Relaxed structures from a DFT study of these cases:
- an O vacancy with added H near the interface of amorphous HfO2 on amorphous Al2O3
- an O vacancy near the interface of amorphous HfO2 on amorphous Al2O3

They can include metastable forms and reference structures, such as a clean host or a free molecule. Learned potentials proposed many of the starting structures, and made any amorphous part.

A periodic cell (Al52HHf40O157, charge +3), relaxed in r2SCAN:
250
Lattice="11 0 0 0 11 0 0 0 23.3476" pbc="T T T"
O 0.725 4.477 0.106
Hf 0.042 6.498 0.194
Hf 1.142 9.43 0.292
Hf 4.634 2.196 0.408
O 2.343 0.104 0.506
O 9.603 3.053 0.5
O 3.891 5.358 0.497
O 6.943 7.165 0.499
Hf 8.109 1.781 0.796
O 9.861 8.053 1.046
Hf 7.959 8.789 1.004
Hf 4.406 9.968 1.021
O 4.324 7.739 1.426
O 8.455 10.874 1.379
O 7.483 4.941 1.54
O 1.371 7.599 1.502
O 0.846 1.868 1.598
O 6.214 9.673 1.779
Hf 5.433 5.74 1.879
O 4.366 1.002 1.99
O 5.015 3.628 2.002
Hf 0.028 3.72 2.065
O 10.247 5.697 2.091
O 0.589 9.898 2.227
Hf 2.013 0.547 2.691
O 6.971 1.603 2.723
O 3.193 9.801 2.65
O 1.695 4.254 2.898
Hf 10.7 8.077 2.937
O 8.488 8.907 3.088
Hf 2.964 7.836 3.179
Hf 7.368 10.667 3.235
Hf 8.42 5.312 3.287
O 3.951 6.102 3.316
O 6.765 6.688 3.297
O 9.577 3.478 3.505
Hf 5.098 2.393 3.566
O 3.206 1.676 4.021
O 1.283 6.899 4.021
O 7.12 3.913 4.071
O 8.877 0.514 4.316
O 9.496 6.95 4.306
O 0.917 0.698 4.378
Hf 2.623 4.934 4.447
O 4.479 4.054 4.692
O 6.228 9.687 4.666
Hf 7.596 7.848 4.81
O 0.052 8.965 4.798
Hf 8.445 2.415 4.862
O 3.552 8.348 5.015
O 6.238 1.996 5.384
O 1.777 3.433 5.542
Hf 10.408 10.744 5.49
O 7.638 5.914 5.599
O 8.67 9.314 5.782
Hf 2.229 1.43 5.854
Hf 6.177 4.296 5.888
Hf 0.136 7.15 5.878
O 10.073 1.895 6.115
Hf 4.691 9.509 6.083
O 4.031 0.421 6.176
O 10.461 5.23 6.182
O 2.068 5.96 6.288
O 7.992 3.462 6.596
O 6.43 8.119 6.664
O 1.228 10.865 6.698
O 4.763 3.365 7.179
Hf 0.881 4.172 7.221
H 6.306 7.323 7.219
Hf 5.609 1.445 7.405
Hf 8.68 5.301 7.404
O 1.031 8.216 7.394
O 7.704 0.89 7.503
Hf 7.817 9.836 7.502
O 9.849 10.6 7.541
O 9.504 7.211 7.595
O 6.446 5.316 7.709
O 1.659 2.336 7.791
O 5.799 10.369 7.77
O 3.75 8.823 7.886
Hf 2.616 7.126 8.01
Hf 9.485 1.722 8.081
O 10.094 3.774 8.275
Hf 0.662 10.049 8.445
O 1.386 5.531 8.614
O 3.995 1.051 8.796
Hf 5.096 4.325 8.939
O 6.168 2.507 9.09
O 4.25 6.218 9.171
O 8.371 9.245 9.303
O 10.983 0.859 9.383
O 8.583 5.571 9.434
Hf 4.324 10.098 9.474
Hf 2.273 1.894 9.706
O 3.181 3.803 9.701
Hf 9.499 7.447 9.735
O 2.187 10.495 9.729
O 0.049 8.76 9.928
O 8.905 2.245 9.975
O 2.25 7.431 10.041
O 5.81 8.574 10.013
O 5.871 0.014 10.539
O 0.797 3.642 10.469
Hf 9.589 4.071 10.494
Hf 1.928 5.364 10.558
O 5.583 4.093 10.943
O 10.7 6.071 10.902
Hf 4.563 7.279 10.911
Hf 5.632 1.948 10.965
Hf 7.312 9.644 11.044
Hf 10.184 0.91 11.333
O 3.716 1.666 11.304
O 3.68 9.095 11.263
O 8.488 7.885 11.424
Hf 1.562 9.029 11.45
O 1.298 1.45 11.625
O 8.256 0.345 11.749
O 8.26 4.489 11.988
O 3.283 6.011 11.995
O 6.198 6.598 12.014
O 10.176 2.779 12.148
Al 6.542 4.861 12.138
O 10.968 10.164 12.112
Al 0.89 3.162 12.228
Al 10.786 6.335 12.698
Al 2.757 1.238 12.771
O 6.486 2.115 12.762
O 1.148 7.512 12.794
O 0.835 4.875 12.869
Al 7.591 7.381 12.944
O 6.967 9.128 12.975
O 2.138 10.446 13.197
Al 8.116 1.349 13.361
O 2.254 2.935 13.375
O 9.146 6.336 13.505
O 4.26 0.643 13.645
Al 2.801 6.604 13.637
O 9.834 0.769 13.66
O 6.636 4.642 13.884
Al 0.336 10.695 13.885
Al 8.422 4.563 13.99
O 3.582 8.195 13.951
Al 5.633 1.531 14.239
O 8.639 2.827 14.305
Al 3.607 10.01 14.255
O 7.039 0.466 14.542
O 4.402 5.865 14.454
Al 1.594 4.095 14.674
O 6.803 7.336 14.703
Al 6.868 9.696 14.665
O 0.888 1.215 14.856
Al 10.239 2.145 14.894
Al 4.937 7.539 14.996
Al 5.406 4.612 15.133
O 1.964 5.845 15.054
O 10.855 3.887 15.2
O 10.836 9.649 15.205
O 5.199 9.491 15.258
O 5.224 2.813 15.389
O 8.251 9.18 15.633
O 8.444 5.221 15.774
O 3.064 10.784 15.768
Al 8.226 7.314 15.892
Al 2.19 1.323 16.047
O 2.398 3.184 15.993
O 10.001 7.084 16.181
O 9.679 1.23 16.307
Al 10.259 5.204 16.409
Al 9.34 10.425 16.354
Al 0.071 8.459 16.493
O 4.321 7.337 16.65
Al 2.281 6.258 16.81
O 5.857 4.892 16.871
Al 4.342 10.292 16.999
Al 5.51 2.391 17.158
O 1.636 7.92 17.151
O 5.311 0.713 17.282
Al 7.647 4.666 17.313
O 7.252 2.851 17.355
O 0.726 5.507 17.352
Al 8.531 1.667 17.544
O 7.37 7.138 17.467
O 10.355 9.685 17.626
O 8.034 10.988 17.595
O 2.458 1.531 17.751
Al 2.525 3.376 17.782
Al 5.622 7.602 17.794
O 9.576 4.361 17.893
O 3.184 5.17 17.895
O 5.534 9.323 18.004
O 2.974 10.061 18.213
O 4.383 3.14 18.386
Al 4.891 4.957 18.431
Al 2.119 8.653 18.69
Al 6.882 10.244 18.661
O 1.147 3.546 18.939
Al 0.131 5.053 19.029
O 9.146 2.034 19.127
O 7.616 5.11 19.066
O 5.321 6.561 19.153
Al 8.035 6.952 19.237
Al 10.67 10.358 19.233
Al 2.653 0.496 19.255
O 0.828 0.614 19.545
O 9.762 6.836 19.463
O 7.672 8.842 19.458
Al 8.797 3.81 19.564
O 0.672 8.974 19.674
O 3.028 7.891 19.972
O 6.685 0.41 20.071
O 1.099 6.202 20.058
Al 0.949 2.293 20.165
O 5.326 4.392 20.23
O 2.709 1.988 20.289
Al 3.942 3.196 20.386
Al 0.006 7.543 20.441
O 9.421 10.756 20.392
Al 8.256 1.251 20.507
O 10.233 4.213 20.527
O 3.719 10.629 20.572
O 7.821 3.001 20.849
Al 2.684 6.286 20.82
Al 5.77 6.039 20.91
O 7.296 6.955 20.968
Al 7.232 8.695 21.149
Al 3.961 8.883 21.131
Al 5.263 0.264 21.235
O 2.971 4.52 21.171
O 5.025 2.205 21.431
O 5.65 9.353 21.47
Al 6.358 3.426 21.62
O 4.385 6.93 21.679
O 0.413 2.374 21.879
Al 9.487 10.595 22.138
O 0.119 8.062 22.167
O 8.441 0.995 22.309
Al 10.326 3.826 22.31
O 6.409 5.029 22.331
O 8.351 9.256 22.4
O 2.026 6.376 22.571
O 9.427 5.5 22.726
O 3.139 8.873 22.842
O 0.05 10.896 22.844
Al 2.524 4.524 22.938
O 5.104 0.313 23.026
Al 1.28 1.491 23.214
O 2.769 2.746 23.249
O 6.566 2.675 23.321
Al 7.741 5.688 23.254
Al 3.551 7.063 23.291

A periodic cell (Al52HHf40O157, net moment 1 μB), relaxed in r2SCAN:
250
Lattice="11 0 0 0 11 0 0 0 23.3476" pbc="T T T"
O 0.748 4.51 0.133
Hf 0.04 6.553 0.199
Hf 4.696 2.3 0.441
Hf 1.303 9.438 0.408
O 9.682 3.06 0.514
O 3.764 5.444 0.501
O 2.485 0.164 0.648
O 7.119 7.251 0.621
Hf 8.179 1.83 0.83
Hf 4.402 9.986 1.021
Hf 8.043 8.943 1.099
O 1.726 7.478 1.152
O 10.077 8.244 1.158
O 4.401 7.844 1.308
O 8.6 10.981 1.515
O 7.476 4.968 1.591
O 0.98 1.915 1.706
O 6.302 9.836 1.79
Hf 5.311 5.857 1.86
O 5.066 3.806 1.967
O 10.168 5.639 2.026
O 4.441 1.264 2.073
Hf 0.035 3.74 2.109
O 1.053 9.687 2.477
O 7.095 1.795 2.674
Hf 2.424 0.753 2.822
O 3.628 10.065 2.915
O 1.645 4.371 2.968
Hf 2.826 8.14 2.968
Hf 10.669 8.233 3.142
O 8.416 9.005 3.173
Hf 8.427 5.258 3.312
O 3.843 6.343 3.267
Hf 7.337 10.879 3.35
O 9.51 3.464 3.52
O 6.589 6.454 3.508
Hf 5.271 2.7 3.671
O 1.184 7.072 3.7
O 3.472 1.914 4.184
O 9.402 6.945 4.203
O 7.038 3.985 4.364
Hf 2.489 5.265 4.444
O 8.927 0.517 4.501
O 1.259 0.869 4.464
O 4.44 4.339 4.629
Hf 7.446 7.934 4.737
O 6.34 9.733 4.748
Hf 8.358 2.475 5.025
O 3.151 8.456 4.976
O 10.766 9.117 4.969
O 6.401 1.575 5.169
Hf 10.752 0.081 5.469
O 1.895 3.589 5.546
Hf 5.771 5.532 5.602
O 7.758 6.036 5.756
O 5.692 7.536 5.843
Hf 4.58 9.279 5.957
O 4.12 0.266 6.085
Hf 2.594 1.671 6.095
O 10.091 5.121 6.126
O 1.395 6.118 6.079
Hf 10.519 7.202 6.092
O 10.253 2.063 6.15
O 8.555 8.59 6.242
H 3.833 5.913 6.582
O 1.385 0.034 6.839
O 8.101 3.192 6.882
O 4.328 2.848 7.019
Hf 0.664 4.161 7.007
Hf 5.614 1.24 7.175
O 0.871 8.249 7.355
O 9.87 10.639 7.4
O 7.698 0.837 7.49
O 6.243 5.023 7.506
Hf 8.434 5.11 7.485
Hf 7.888 9.846 7.577
Hf 2.465 7.049 7.72
O 5.85 10.117 7.674
O 1.593 2.45 7.828
O 3.696 8.696 7.826
O 9.596 6.923 7.866
Hf 9.401 1.814 8.053
O 10.065 3.82 8.401
O 1.558 5.318 8.389
Hf 0.607 9.999 8.389
O 3.86 0.795 8.666
Hf 4.9 4.027 8.66
O 6.005 2.346 8.931
O 4.135 5.915 9.312
O 10.985 0.845 9.365
O 8.383 9.254 9.363
Hf 4.285 9.927 9.402
O 8.361 5.481 9.535
Hf 2.22 1.677 9.612
O 3.187 3.527 9.697
O 2.119 10.353 9.75
O 2.145 7.315 9.859
Hf 9.428 7.342 9.865
O 10.965 8.715 9.933
O 8.851 2.192 9.98
O 5.816 8.455 10.003
Hf 2.184 5.246 10.298
O 5.848 10.935 10.424
O 0.786 3.795 10.543
Hf 9.582 4.054 10.507
O 5.628 3.986 10.792
Hf 5.619 1.882 10.884
Hf 4.599 7.125 10.871
O 10.532 6.054 10.995
Hf 7.255 9.609 11.069
O 3.729 1.508 11.242
O 3.634 8.917 11.192
Hf 10.186 0.855 11.292
Hf 1.514 8.901 11.345
O 8.385 7.875 11.498
O 1.291 1.454 11.575
O 8.24 0.286 11.762
O 8.263 4.426 12.045
O 3.213 5.984 11.986
O 6.172 6.485 12.026
O 10.17 2.704 12.105
Al 6.534 4.736 12.062
O 10.982 10.126 12.1
Al 0.878 3.179 12.215
Al 2.75 1.21 12.72
O 6.475 2.084 12.707
Al 10.753 6.272 12.758
O 1.119 7.455 12.816
Al 7.505 7.326 12.984
O 6.839 9.089 13.001
O 0.658 4.779 13.083
O 2.137 10.449 13.191
Al 8.123 1.329 13.334
O 2.251 2.911 13.348
O 4.256 0.639 13.641
O 9.082 6.328 13.554
Al 2.75 6.614 13.62
O 9.826 0.727 13.676
O 6.594 4.59 13.852
Al 0.343 10.664 13.867
Al 8.383 4.535 13.974
O 3.552 8.196 13.986
Al 5.628 1.542 14.202
O 8.637 2.8 14.298
Al 3.581 10.013 14.251
O 7.026 0.469 14.528
O 4.381 5.867 14.469
Al 1.534 4.08 14.668
O 6.766 7.291 14.739
Al 6.842 9.706 14.671
O 0.876 1.19 14.874
Al 10.227 2.103 14.912
Al 4.906 7.531 15.017
Al 5.396 4.614 15.125
O 1.958 5.831 15.059
O 10.833 9.623 15.204
O 10.841 3.798 15.321
O 5.186 9.491 15.292
O 5.227 2.81 15.379
O 8.237 9.165 15.615
O 8.431 5.188 15.789
O 3.067 10.788 15.766
Al 8.218 7.285 15.89
Al 2.201 1.328 16.034
O 2.408 3.185 15.98
O 9.993 7.059 16.197
O 9.658 1.196 16.324
Al 10.251 5.161 16.423
Al 9.334 10.398 16.358
Al 0.068 8.436 16.494
O 4.334 7.347 16.682
Al 2.275 6.234 16.803
O 5.87 4.879 16.873
Al 4.363 10.288 16.987
Al 5.518 2.395 17.147
O 1.637 7.901 17.132
O 5.302 0.725 17.274
Al 7.656 4.635 17.329
O 0.733 5.47 17.335
O 7.261 2.829 17.361
O 7.381 7.161 17.487
Al 8.528 1.636 17.576
O 10.365 9.676 17.633
O 8.031 10.957 17.616
O 2.501 1.534 17.739
Al 2.549 3.373 17.776
Al 5.638 7.622 17.815
O 9.592 4.338 17.916
O 3.21 5.165 17.885
O 5.56 9.341 18.035
O 2.981 10.055 18.183
O 4.421 3.154 18.402
Al 4.922 4.971 18.446
Al 2.145 8.636 18.664
Al 6.914 10.228 18.728
O 1.18 3.521 18.946
Al 0.168 5.028 19.018
O 9.151 2.027 19.148
O 7.639 5.105 19.069
Al 2.716 0.491 19.241
O 5.356 6.569 19.169
Al 10.725 10.354 19.242
Al 8.036 6.952 19.269
O 0.887 0.613 19.55
O 9.764 6.832 19.459
O 7.712 8.845 19.519
Al 8.838 3.817 19.589
O 0.712 8.961 19.661
O 1.156 6.239 19.916
O 3.109 7.893 19.9
O 6.749 0.416 20.115
Al 1.029 2.285 20.206
O 2.78 1.976 20.281
O 5.385 4.42 20.254
Al 4.01 3.193 20.378
Al 0.029 7.523 20.422
O 9.509 10.762 20.429
O 10.287 4.228 20.534
O 3.818 10.634 20.512
Al 8.316 1.253 20.567
Al 2.722 6.291 20.746
O 7.886 3.026 20.894
Al 5.753 6.077 20.976
O 7.299 6.968 21.004
O 3.01 4.512 21.105
Al 4.016 8.873 21.108
Al 7.293 8.711 21.23
Al 5.305 0.291 21.277
O 5.104 2.23 21.41
O 5.699 9.369 21.514
Al 6.413 3.473 21.645
O 4.35 6.952 21.698
O 0.49 2.398 21.912
O 0.019 8.036 22.126
Al 9.63 10.608 22.183
O 8.544 0.993 22.346
Al 10.378 3.856 22.337
O 6.401 5.081 22.404
O 1.947 6.333 22.378
O 8.42 9.316 22.461
O 9.425 5.498 22.723
O 3.103 8.939 22.697
Al 2.505 4.555 22.878
O 0.175 10.955 22.947
O 5.111 0.388 23.054
O 2.822 2.79 23.234
Al 1.341 1.509 23.315
O 6.635 2.708 23.312
Al 7.769 5.716 23.336
Al 3.308 7.144 23.331

A periodic cell (Al52HHf40O157, charge +3), relaxed in r2SCAN:
250
Lattice="11 0 0 0 11 0 0 0 23.3476" pbc="T T T"
O 0.731 4.478 0.094
Hf 0.044 6.492 0.181
Hf 1.167 9.445 0.252
Hf 4.636 2.201 0.406
O 2.357 0.118 0.477
O 9.607 3.05 0.507
O 3.907 5.356 0.488
O 6.916 7.154 0.484
Hf 8.105 1.778 0.784
O 9.803 8.005 1.02
Hf 7.926 8.786 0.986
Hf 4.406 9.982 1.007
O 4.326 7.738 1.416
O 8.452 10.871 1.362
O 7.491 4.935 1.527
O 1.345 7.634 1.47
O 0.852 1.867 1.586
O 6.207 9.679 1.776
Hf 5.45 5.735 1.867
O 4.348 1.002 1.988
O 5.018 3.621 2.01
Hf 0.031 3.716 2.066
O 10.251 5.67 2.063
O 0.553 9.932 2.172
O 3.158 9.798 2.607
Hf 2.003 0.556 2.69
O 6.952 1.592 2.688
O 1.722 4.242 2.864
Hf 10.671 8.14 2.869
Hf 2.989 7.83 3.141
O 8.51 8.921 3.064
Hf 7.386 10.677 3.232
Hf 8.433 5.319 3.27
O 3.984 6.096 3.324
O 6.796 6.702 3.264
Hf 5.108 2.369 3.56
O 9.611 3.507 3.554
O 1.305 6.875 3.919
O 3.196 1.69 4.024
O 7.133 3.919 4.069
O 8.894 0.55 4.295
O 9.54 6.953 4.275
O 0.919 0.703 4.386
Hf 2.655 4.882 4.426
O 6.209 9.678 4.609
O 4.479 4.015 4.697
O 0.088 9.002 4.739
Hf 7.606 7.86 4.79
Hf 8.457 2.433 4.899
O 3.506 8.389 4.976
O 6.281 1.987 5.378
O 1.682 3.447 5.533
Hf 10.387 10.744 5.497
O 7.629 5.939 5.591
Hf 0.317 7.168 5.692
O 8.653 9.34 5.753
Hf 2.229 1.434 5.867
Hf 6.177 4.286 5.888
Hf 4.696 9.503 6.053
O 4.058 0.424 6.165
O 10.065 1.885 6.154
O 2.099 5.994 6.21
O 10.401 5.526 6.452
O 7.989 3.518 6.617
O 6.353 8.089 6.579
O 1.243 10.859 6.706
H 6.257 7.287 7.131
O 4.792 3.319 7.171
Hf 0.794 4.149 7.239
Hf 5.66 1.386 7.408
O 0.933 8.138 7.388
O 7.715 0.802 7.514
Hf 8.564 5.401 7.47
O 9.863 10.523 7.528
Hf 7.867 9.613 7.602
O 6.396 5.329 7.706
O 1.673 2.356 7.795
O 5.82 10.296 7.776
O 8.785 7.532 7.864
O 3.704 8.805 7.851
Hf 2.598 7.103 8.007
Hf 9.449 1.651 8.117
O 10.055 3.727 8.282
Hf 0.658 10.015 8.443
O 1.465 5.442 8.584
O 3.991 1.008 8.778
Hf 5.061 4.284 8.938
O 6.161 2.474 9.101
O 4.238 6.199 9.164
O 10.974 0.816 9.385
Hf 4.324 10.065 9.448
O 8.622 5.562 9.489
O 8.479 9.542 9.521
Hf 2.289 1.869 9.704
O 3.193 3.772 9.731
O 2.188 10.463 9.738
Hf 9.416 7.522 9.841
O 0.045 8.745 9.942
O 8.902 2.211 10.003
O 2.198 7.407 10.006
O 5.855 8.557 9.99
O 0.789 3.64 10.472
Hf 9.605 4.044 10.5
O 5.805 0.006 10.578
Hf 1.913 5.371 10.569
O 5.609 4.098 10.933
O 10.701 6.081 10.913
Hf 4.609 7.246 10.893
Hf 5.64 1.948 10.992
Hf 7.269 9.707 11.117
O 3.689 9.034 11.233
Hf 10.158 0.88 11.343
O 3.72 1.67 11.309
Hf 1.561 9.016 11.442
O 8.427 7.913 11.49
O 1.298 1.433 11.613
O 8.206 0.401 11.819
O 8.279 4.471 12.01
O 3.287 6.021 11.982
O 6.202 6.584 12.037
Al 6.562 4.844 12.148
O 10.96 10.146 12.127
O 10.184 2.75 12.16
Al 0.894 3.142 12.223
Al 10.79 6.326 12.708
Al 2.756 1.228 12.766
O 6.466 2.151 12.799
O 1.159 7.501 12.798
O 0.84 4.863 12.868
Al 7.556 7.389 13
O 6.929 9.136 13.042
O 2.142 10.437 13.191
Al 8.109 1.374 13.402
O 2.256 2.924 13.37
O 9.148 6.34 13.519
O 4.26 0.638 13.648
Al 2.806 6.611 13.631
O 9.826 0.759 13.685
O 6.646 4.646 13.898
Al 0.333 10.69 13.89
Al 8.433 4.57 14.003
O 3.588 8.201 13.961
Al 5.613 1.545 14.257
O 8.649 2.837 14.332
Al 3.603 10.01 14.263
O 4.402 5.866 14.454
O 7.024 0.497 14.584
Al 1.597 4.098 14.664
O 6.793 7.312 14.739
Al 6.857 9.732 14.713
O 0.895 1.212 14.851
Al 10.251 2.145 14.9
O 1.967 5.848 15.049
Al 4.934 7.537 15.008
Al 5.41 4.62 15.14
O 10.862 3.892 15.201
O 10.838 9.648 15.214
O 5.19 9.495 15.295
O 5.21 2.823 15.408
O 8.248 9.182 15.647
O 8.451 5.225 15.786
O 3.063 10.791 15.772
Al 8.228 7.314 15.907
Al 2.191 1.329 16.045
O 2.396 3.187 15.988
O 10.003 7.087 16.192
O 9.698 1.233 16.319
Al 10.266 5.205 16.413
Al 9.35 10.427 16.357
Al 0.074 8.457 16.5
O 4.312 7.33 16.659
Al 2.292 6.263 16.805
O 5.863 4.899 16.877
Al 4.342 10.292 17.002
Al 5.514 2.388 17.169
O 1.64 7.923 17.15
O 5.317 0.709 17.3
Al 7.651 4.668 17.319
O 7.255 2.853 17.362
O 0.734 5.512 17.351
Al 8.54 1.672 17.544
O 7.369 7.141 17.477
O 10.357 9.683 17.632
O 8.036 10.995 17.591
O 2.46 1.537 17.75
Al 2.525 3.381 17.776
Al 5.62 7.601 17.798
O 9.585 4.362 17.897
O 3.187 5.169 17.893
O 5.529 9.32 18.015
O 2.972 10.066 18.213
O 4.382 3.139 18.389
Al 4.892 4.956 18.43
Al 2.122 8.658 18.687
Al 6.879 10.253 18.653
O 1.152 3.551 18.936
Al 0.137 5.057 19.027
O 9.156 2.036 19.127
O 7.625 5.114 19.071
O 5.319 6.558 19.153
Al 8.043 6.959 19.236
Al 10.673 10.361 19.235
Al 2.653 0.503 19.253
O 7.678 8.852 19.45
O 0.828 0.62 19.541
O 9.769 6.842 19.459
Al 8.806 3.813 19.564
O 0.679 8.98 19.676
O 3.034 7.894 19.965
O 6.689 0.416 20.067
O 1.104 6.206 20.059
Al 0.946 2.299 20.16
O 5.331 4.389 20.224
O 2.706 1.99 20.292
Al 3.943 3.196 20.379
Al 0.012 7.548 20.437
O 9.421 10.755 20.39
Al 8.261 1.252 20.501
O 10.242 4.213 20.524
O 3.725 10.635 20.567
O 7.827 3.002 20.846
Al 2.693 6.289 20.812
Al 5.781 6.037 20.9
O 7.301 6.963 20.962
Al 7.234 8.703 21.136
Al 3.972 8.889 21.116
Al 5.268 0.273 21.229
O 2.977 4.524 21.163
O 5.025 2.206 21.424
O 5.655 9.361 21.466
Al 6.36 3.425 21.609
O 4.396 6.931 21.666
O 0.413 2.377 21.874
Al 9.486 10.596 22.136
O 0.124 8.069 22.163
O 8.443 0.998 22.302
Al 10.328 3.825 22.309
O 6.417 5.029 22.317
O 8.345 9.26 22.395
O 2.04 6.381 22.569
O 9.427 5.495 22.711
O 3.158 8.877 22.827
O 0.058 10.9 22.819
Al 2.529 4.529 22.931
O 5.119 0.323 23.023
Al 1.289 1.499 23.201
O 2.776 2.755 23.241
Al 7.745 5.689 23.241
O 6.564 2.682 23.312
Al 3.574 7.062 23.272
